Simulation summary

Compound, Symmetry, Theory, Volume [Å³ per atom]
ordered Hf0.75Zr0.25S2, Pmm2, SevenNet-l3i5 (machine-learned potential), 20.8